When Ca4Au3Sn (space group No. 25) is calculated with r²SCAN, the absorptive part of the interband relative permittivity at 3 eV is 6.5 and the absorptive part of the interband relative permittivity at 5 eV is 4.9. We ran r²SCAN on Zr5AuIn4 (space group No. 123) and found that its absorptive part of the interband relative permittivity at 3 eV is 15 and its absorptive part of the interband relative permittivity at 5 eV is 12. When Sc2PtSi (space group Amm2) is calculated with r²SCAN, the absorptive part of the interband relative permittivity at 3 eV is 13 and the absorptive part of the interband relative permittivity at 5 eV is 9.4. We ran r²SCAN on CaAg4ZnIn2 (space group No. 166) and found that its absorptive part of the interband relative permittivity at 3 eV is 7.5 and its absorptive part of the interband relative permittivity at 5 eV is 3.1. We ran r²SCAN on Sr3Ga2 (space group No. 15) and found that its absorptive part of the interband relative permittivity at 0.5 eV is 32, its absorptive part of the interband relative permittivity at 0.75 eV is 26, its absorptive part of the interband relative permittivity at 1 eV is 24, its absorptive part of the interband relative permittivity at 1.25 eV is 27, its absorptive part of the interband relative permittivity at 1.5 eV is 26 and its absorptive part of the interband relative permittivity at 2 eV is 11. When Pd2PtGa (space group No. 127) is calculated with r²SCAN, the absorptive part of the interband relative permittivity at 0.5 eV is 64, the absorptive part of the interband relative permittivity at 0.75 eV is 40, the absorptive part of the interband relative permittivity at 1 eV is 37, the absorptive part of the interband relative permittivity at 1.25 eV is 32, the absorptive part of the interband relative permittivity at 1.5 eV is 33 and the absorptive part of the interband relative permittivity at 2 eV is 25. When Sc3Pd2Au2 (space group No. 12) is calculated with r²SCAN, the absorptive part of the interband relative permittivity at 3 eV is 13 and the absorptive part of the interband relative permittivity at 5 eV is 9.2. We ran r²SCAN on Hf3Pd12Bi (space group No. 123) and found that its absorptive part of the interband relative permittivity at 0.5 eV is 16, its absorptive part of the interband relative permittivity at 0.75 eV is 30, its absorptive part of the interband relative permittivity at 1 eV is 25, its absorptive part of the interband relative permittivity at 1.25 eV is 24, its absorptive part of the interband relative permittivity at 1.5 eV is 25 and its absorptive part of the interband relative permittivity at 2 eV is 30. We ran r²SCAN on Sc2PtSn (space group P4/mmm) and found that its absorptive part of the interband relative permittivity at 3 eV is 12 and its absorptive part of the interband relative permittivity at 5 eV is 13. When TaCoZn (space group No. 63) is calculated with r²SCAN, the absorptive part of the interband relative permittivity at 0.5 eV is 34, the absorptive part of the interband relative permittivity at 0.75 eV is 39, the absorptive part of the interband relative permittivity at 1 eV is 31, the absorptive part of the interband relative permittivity at 1.25 eV is 28, the absorptive part of the interband relative permittivity at 1.5 eV is 24 and the absorptive part of the interband relative permittivity at 2 eV is 29. We ran r²SCAN on TiZnInGa (space group Pmmm) and found that its absorptive part of the interband relative permittivity at 3 eV is 16 and its absorptive part of the interband relative permittivity at 5 eV is 15. We ran r²SCAN on Sc2Ir12P7 (space group No. 174) and found that its absorptive part of the interband relative permittivity at 0.5 eV is 51, its absorptive part of the interband relative permittivity at 0.75 eV is 28, its absorptive part of the interband relative permittivity at 1 eV is 18, its absorptive part of the interband relative permittivity at 1.25 eV is 17, its absorptive part of the interband relative permittivity at 1.5 eV is 16 and its absorptive part of the interband relative permittivity at 2 eV is 17. We ran r²SCAN+rVV10 on La2YScTe4 (space group No. 10) and found that its absorptive part of the interband relative permittivity at 3 eV is 2.8 and its absorptive part of the interband relative permittivity at 5 eV is 9.4. When Y2RuPtAl4 (space group No. 38) is calculated with r²SCAN, the absorptive part of the interband relative permittivity at 3 eV is 13 and the absorptive part of the interband relative permittivity at 5 eV is 7.7. We ran r²SCAN on TiIrGe (space group No. 190) and found that its absorptive part of the interband relative permittivity at 0.5 eV is 21, its absorptive part of the interband relative permittivity at 0.75 eV is 29, its absorptive part of the interband relative permittivity at 1 eV is 27, its absorptive part of the interband relative permittivity at 1.25 eV is 23, its absorptive part of the interband relative permittivity at 1.5 eV is 24 and its absorptive part of the interband relative permittivity at 2 eV is 28. We ran r²SCAN on LaRhPd2Ga4 (space group No. 166) and found that its absorptive part of the interband relative permittivity at 0.5 eV is 32, its absorptive part of the interband relative permittivity at 0.75 eV is 53, its absorptive part of the interband relative permittivity at 1 eV is 43, its absorptive part of the interband relative permittivity at 1.25 eV is 20, its absorptive part of the interband relative permittivity at 1.5 eV is 19 and its absorptive part of the interband relative permittivity at 2 eV is 14. We ran r²SCAN on Fe2Al (space group No. 63) and found that its absorptive part of the interband relative permittivity at 0.5 eV is 76, its absorptive part of the interband relative permittivity at 0.75 eV is 50, its absorptive part of the interband relative permittivity at 1 eV is 32, its absorptive part of the interband relative permittivity at 1.25 eV is 20, its absorptive part of the interband relative permittivity at 1.5 eV is 15 and its absorptive part of the interband relative permittivity at 2 eV is 13. When La3Ir4Ga7 (space group No. 12) is calculated with r²SCAN, the absorptive part of the interband relative permittivity at 0.5 eV is 84, the absorptive part of the interband relative permittivity at 0.75 eV is 55, the absorptive part of the interband relative permittivity at 1 eV is 38, the absorptive part of the interband relative permittivity at 1.25 eV is 31, the absorptive part of the interband relative permittivity at 1.5 eV is 28 and the absorptive part of the interband relative permittivity at 2 eV is 21. We ran r²SCAN on La2Rh3InAs4 (space group No. 115) and found that its absorptive part of the interband relative permittivity at 0.5 eV is 49, its absorptive part of the interband relative permittivity at 0.75 eV is 30, its absorptive part of the interband relative permittivity at 1 eV is 24, its absorptive part of the interband relative permittivity at 1.25 eV is 20, its absorptive part of the interband relative permittivity at 1.5 eV is 17 and its absorptive part of the interband relative permittivity at 2 eV is 16. We ran r²SCAN on La2NiPdAs2 (space group P-6m2) and found that its absorptive part of the interband relative permittivity at 3 eV is 11 and its absorptive part of the interband relative permittivity at 5 eV is 8.8. We ran r²SCAN on RhPdPtSn (space group No. 47) and found that its absorptive part of the interband relative permittivity at 3 eV is 19 and its absorptive part of the interband relative permittivity at 5 eV is 7.0. When TaCoNiGa (space group No. 216) is calculated with r²SCAN, the absorptive part of the interband relative permittivity at 3 eV is 18 and the absorptive part of the interband relative permittivity at 5 eV is 13. When Ca3Rh2Si4 (space group C2/m) is calculated with r²SCAN, the absorptive part of the interband relative permittivity at 3 eV is 11 and the absorptive part of the interband relative permittivity at 5 eV is 6.6. When La4AuPTe2 (space group No. 10) is calculated with r²SCAN+rVV10, the absorptive part of the interband relative permittivity at 0.5 eV is 42, the absorptive part of the interband relative permittivity at 0.75 eV is 27, the absorptive part of the interband relative permittivity at 1 eV is 16, the absorptive part of the interband relative permittivity at 1.25 eV is 11, the absorptive part of the interband relative permittivity at 1.5 eV is 6.3 and the absorptive part of the interband relative permittivity at 2 eV is 4.4. When ScNi2In (space group No. 194) is calculated with r²SCAN, the absorptive part of the interband relative permittivity at 0.5 eV is 39, the absorptive part of the interband relative permittivity at 0.75 eV is 14, the absorptive part of the interband relative permittivity at 1 eV is 14, the absorptive part of the interband relative permittivity at 1.25 eV is 19, the absorptive part of the interband relative permittivity at 1.5 eV is 20 and the absorptive part of the interband relative permittivity at 2 eV is 16. We ran r²SCAN+rVV10 on Ba2RhPdBi4 (space group Amm2) and found that its absorptive part of the interband relative permittivity at 0.5 eV is 54, its absorptive part of the interband relative permittivity at 0.75 eV is 41, its absorptive part of the interband relative permittivity at 1 eV is 31, its absorptive part of the interband relative permittivity at 1.25 eV is 22, its absorptive part of the interband relative permittivity at 1.5 eV is 18 and its absorptive part of the interband relative permittivity at 2 eV is 13. When La2Cu3InSn4 (space group No. 115) is calculated with r²SCAN, the absorptive part of the interband relative permittivity at 0.5 eV is 60, the absorptive part of the interband relative permittivity at 0.75 eV is 44, the absorptive part of the interband relative permittivity at 1 eV is 34, the absorptive part of the interband relative permittivity at 1.25 eV is 30, the absorptive part of the interband relative permittivity at 1.5 eV is 28 and the absorptive part of the interband relative permittivity at 2 eV is 24. When Ta6NbAl (space group No. 200) is calculated with r²SCAN, the absorptive part of the interband relative permittivity at 3 eV is 16 and the absorptive part of the interband relative permittivity at 5 eV is 11. When Ca2Ir2Sn (space group Immm) is calculated with r²SCAN, the absorptive part of the interband relative permittivity at 3 eV is 13 and the absorptive part of the interband relative permittivity at 5 eV is 6.0. We ran r²SCAN on ScPt9Al2 (space group No. 123) and found that its absorptive part of the interband relative permittivity at 0.5 eV is 25, its absorptive part of the interband relative permittivity at 0.75 eV is 47, its absorptive part of the interband relative permittivity at 1 eV is 34, its absorptive part of the interband relative permittivity at 1.25 eV is 27, its absorptive part of the interband relative permittivity at 1.5 eV is 23 and its absorptive part of the interband relative permittivity at 2 eV is 32. We ran r²SCAN on Sc2FeCu (space group No. 123) and found that its absorptive part of the interband relative permittivity at 0.5 eV is 24, its absorptive part of the interband relative permittivity at 0.75 eV is 19, its absorptive part of the interband relative permittivity at 1 eV is 20, its absorptive part of the interband relative permittivity at 1.25 eV is 17, its absorptive part of the interband relative permittivity at 1.5 eV is 18 and its absorptive part of the interband relative permittivity at 2 eV is 11. When CuAu5Si (space group P4/mmm) is calculated with r²SCAN, the absorptive part of the interband relative permittivity at 3 eV is 8.2 and the absorptive part of the interband relative permittivity at 5 eV is 4.5.